| crystal | space group | system | theory | result |
|---|---|---|---|---|
| Fr4ZnP2 | R-3m | Se on the P site, 1 in 8 | DFT-r2SCAN | unit-cell parameter a 6.342 Å; cell parameter along the c axis 28.08 Å; d_avg (doped site to nearest atom) 2.314 Å; ΔV/V (per-atom volumes) 2.607 % |
| LaPdGa2Si | C2 | Ni on the Si site, 1 in 5 | DFT-r2SCAN | unit-cell parameter a 6.007 Å; cell parameter along the b axis 10.44 Å; cell parameter along the c axis 4.240 Å; average bond length at the dopant site (5 nearest neighbors) 2.511 Å; ΔV/V (per-atom volumes) 0.089 % |